First-principles data

formula & case & method & result \\
\hline
Mn–Sn pair (neutral atoms, isolated) & spin treatment: unrestricted, state: lowest found & scalar-relativistic r2SCAN & S² expectation value at an internuclear distance of 1.3 Å 1.51; S² expectation value at an internuclear distance of 1.4 Å 4.08; S² expectation value at an internuclear distance of 1.5 Å 8.89; S² expectation value at an internuclear distance of 1.6 Å 8.91; S² expectation value at an internuclear distance of 1.8 Å 4.43; S² expectation value at an internuclear distance of 2 Å 4.85 \\
He–Pt pair (neutral atoms, isolated) & spin treatment: unrestricted, state: lowest found & scalar-relativistic r2SCAN & S² expectation value at an internuclear distance of 0.35 Å 0.00; S² expectation value at an internuclear distance of 0.4 Å 0.00; S² expectation value at an internuclear distance of 0.45 Å 0.00; S² expectation value at an internuclear distance of 0.5 Å 0.00; S² expectation value at an internuclear distance of 0.6 Å 0.00; S² expectation value at an internuclear distance of 0.7 Å 0.00 \\
C–Cs pair (neutral atoms, isolated) & spin treatment: unrestricted, state: lowest found & scalar-relativistic r2SCAN & S² expectation value at an internuclear distance of 0.15 Å 0.75; S² expectation value at an internuclear distance of 0.2 Å 0.75; S² expectation value at an internuclear distance of 0.25 Å 0.75; S² expectation value at an internuclear distance of 0.3 Å 0.75; S² expectation value at an internuclear distance of 0.35 Å 0.75; S² expectation value at an internuclear distance of 0.4 Å 0.75 \\
Ti–Ag pair (neutral atoms, isolated) & spin treatment: unrestricted, state: lowest found & scalar-relativistic r2SCAN & S² expectation value at an internuclear distance of 2 Å 3.77; S² expectation value at an internuclear distance of 2.2 Å 3.78; S² expectation value at an internuclear distance of 2.4 Å 3.79 \\
isolated neutral Rb–Rb atom pair & spin treatment: unrestricted, state: lowest found & scalar-relativistic r2SCAN & S² expectation value at an internuclear distance of 1.3 Å 6.00; S² expectation value at an internuclear distance of 1.4 Å 0.00; S² expectation value at an internuclear distance of 1.5 Å 0.00; S² expectation value at an internuclear distance of 1.6 Å 0.00; S² expectation value at an internuclear distance of 1.8 Å 0.00; S² expectation value at an internuclear distance of 2 Å 0.00 \\
an isolated pair of neutral C and Br atoms & lowest electronic state found, spin-unrestricted & scalar-relativistic r2SCAN & S² expectation value at an internuclear distance of 0.4 Å 3.75; S² expectation value at an internuclear distance of 0.45 Å 3.75; S² expectation value at an internuclear distance of 0.5 Å 3.75; S² expectation value at an internuclear distance of 0.6 Å 3.75; S² expectation value at an internuclear distance of 0.7 Å 3.76; S² expectation value at an internuclear distance of 0.8 Å 0.76 \\
N–K pair (neutral atoms, isolated) & spin treatment: unrestricted, state: lowest found & scalar-relativistic r2SCAN & S² expectation value at an internuclear distance of 0.35 Å 0.00; S² expectation value at an internuclear distance of 0.4 Å 0.00; S² expectation value at an internuclear distance of 0.45 Å 0.00; S² expectation value at an internuclear distance of 0.5 Å 0.00; S² expectation value at an internuclear distance of 0.6 Å 0.00; S² expectation value at an internuclear distance of 0.7 Å 0.00 \\
O–Hg pair (neutral atoms, isolated) & spin treatment: unrestricted, state: lowest found & scalar-relativistic r2SCAN & S² expectation value at an internuclear distance of 0.2 Å 0.00; S² expectation value at an internuclear distance of 0.25 Å 0.00; S² expectation value at an internuclear distance of 0.3 Å 0.00; S² expectation value at an internuclear distance of 0.35 Å 0.00; S² expectation value at an internuclear distance of 0.4 Å 0.00; S² expectation value at an internuclear distance of 0.45 Å 0.00 \\